First-principles data

- MoPt3Ni3 (space group P63/m): r²SCAN E_form -0.1 eV/atom
- Pd₈SbTe₂ (space group C2/m): PBEsol E_form -0.3 eV/atom
- Y3AlInN5 (space group Imm2): r²SCAN E_form -1.3 eV/atom
- Au₃Pd₃V₂ (space group Fmmm): HSE06 (remark: doubtful: it includes the strain energy of another functional's geometry) E_form -0.4 eV/atom
- Ba2Pb6Se5S3 (space group I4/mmm): r²SCAN E_form -1.1 eV/atom
- Co₄YBaP₄ (space group P4/mmm): PBEsol E_form -1.0 eV/atom
- Pt₃RuZr₄Ge₄ (space group Pm): PBEsol E_form -1.0 eV/atom
- SbS₂ (space group C2/m), nanosheet, 1 layer: r2SCAN+D3(BJ) E_form -0.2 eV/atom
- Sn₂Fe₅Mn (space group Amm2): PET-OMat-S (machine-learned potential) E_form 0.0 eV/atom
- Zn₂La₄O (space group I4/mmm): PBEsol E_form -0.9 eV/atom
- Ga₃InHf₈C₄ (space group Imm2): PET-OMat-S (machine-learned potential) E_form -0.8 eV/atom
- SnAu₂Sr₃ (space group P4/mmm): HSE06 (remark: doubtful: it includes the strain energy of another functional's geometry) E_form -0.6 eV/atom